{"formula": "elpasolite Rb2KScF6", "sg": "Fm-3m", "xc": "r²SCAN shifted to the HSE06 gap", "photon energy hν at the 10 per micron onset of direct absorption [eV]": 9.44, "direct-transition absorption coefficient α(589 nm) [per μm]": 0.00, "ideal solar conversion efficiency of a 0.5 micron thick PV cell without phonon-assisted absorption [%]": 0.0}
{"formula": "cupric telluride", "sg": "No. 164", "xc": "r²SCAN+rVV10", "Vzz at the Cu nucleus [×10²¹ V/m²]": 0.63, "asymmetry parameter of the electric field gradient at Cu": 0.00, "magnitude of e²qQ/h at the Cu site [MHz]": 3.37, "position of the highest-frequency peak in the copper NQR spectrum [MHz]": 1.68, "Vzz at the Te nucleus [×10²¹ V/m²]": -19.5, "asymmetry parameter of the electric field gradient at Te": 0.00}